First-principles data

| formula | space group | case | functional | remark | ¹⁷O principal hyperfine coupling constant (smallest in magnitude) [MHz] | intermediate-magnitude principal value of the ¹⁷O hyperfine tensor [MHz] | ¹⁷O principal hyperfine coupling constant (largest in magnitude) [MHz] | core spin-polarisation contribution to A_iso(¹⁷O) [MHz] |
|---|---|---|---|---|---|---|---|---|
| tetragonal HfO4Si | I4_1/amd | P_Si–Y_Hf pair, charge -1, spin 1/2, about C1 symmetry, nucleus: O with 1 P at 1.61 Å and 2 Hf at 2.19 to 2.30 Å, 1.61 Å from the atom with the most spin | HSE06 | this charge is never the stable one | -23.5 | -23.8 | -40.5 | 3.66 |